DFT results

We ran r²SCAN+rVV10 on hexagonal HfNiAs2 (No. 194) and found that its volume is 17 Å³/atom. When rhombohedral TiNbNi2 (No. 160) is calculated with DFT-r2SCAN, the volume is 14 Å³/atom. We ran DFT-r2SCAN on orthorhombic TiTa2AgZnSn2Ge (No. 57) and found that its volume is 19 Å³/atom. When Ca8La2SmO9 (Cmmm) is calculated with r²SCAN0, the volume is 16 Å³/atom. We ran DFT-r2SCAN on orthorhombic Sc3Fe2CoGe3 (No. 62) and found that its volume is 16 Å³/atom. When trigonal Mg2NiP2 (No. 143) is calculated with r²SCAN+rVV10, the volume is 18 Å³/atom. We ran DFT-r2SCAN on cubic spinel ZnGa2O4 (treated as non-magnetic) and found that its volume is 10 Å³/atom. We ran DFT-HSE06 on monoclinic SrCoO2F (No. 4) and found that its volume is 13 Å³/atom.